Computed values

crystal & space group & system & functional & remark & result \\
\hline
Sc$_{2}$Cu$_{6}$Ge & C2/m & uniaxial strain ε = +1.5% along [100] & GGA-PBEsol & - & electronic DOS in a window of about ±0.2 eV centered on the Fermi energy 0.551 states/eV per atom; longitudinal stress in uniaxial tension (+) or compression (−) 2.300 GPa \\
WFeNi$_{6}$ & P4/mmm & at 7.5 GPa & GGA-PBEsol & - & electronic DOS in a window of about ±0.2 eV centered on the Fermi energy 1.189 states/eV per atom; spin polarization ratio near the Fermi energy -41.64 %; maximum local spin moment 2.897 μB; magnetocrystalline anisotropy energy (positive for an easy axis) 0.063 meV atom⁻¹; uniaxial magnetocrystalline anisotropy constant K$_{u}$ (positive for easy axis) 0.942 MJ/m³; element-resolved orbital moment for the most magnetic element 0.069 μB \\
RhC$_{6}$N$_{6}$H$_{3}$ & P$\bar{3}$1m & +1.2% equibiaxial strain in (0001) & r²SCAN & - & cell volume per atom 13.8 A^3/atom \\
CuSnGeO$_{5}$ & C2/c & - & PBEsol+SOC & - & net magnetic moment μ 0.12 Bohr magnetons per atom \\
W2Mo2SSe7 & P3m1 & +0.5% biaxial strain in the (0001) plane & GLLB-SC & - & hole effective mass (harmonic mean over directions) 1.217 m₀ \\
InBi$_{2}$Se$_{4}$ & R$\bar{3}$m & - & rVV10 & - & electronic DOS in a window of about ±0.2 eV centered on the Fermi energy 0.608 states/eV per atom; G$_{Hill}$ 14.91 GPa; VRH-averaged elastic modulus E 39.89 GPa; c$_{11}$ 66.70 GPa; c$_{12}$ 31.85 GPa; c$_{13}$ 31.68 GPa \\
Pb2GeMgTe4 & Cmmm & - & HSE & doubtful: it includes the strain energy of another functional's geometry & enthalpy of formation -0.40 eV per atom \\
Hf4Mn & Ibam & -0.5% biaxial strain in the (001) plane & GGA-PBEsol & - & maximum distance from Hf to its first-shell neighbors 3.456 Å; ε$_{⊥}$ (normal to the (001) plane) 0.568 % \\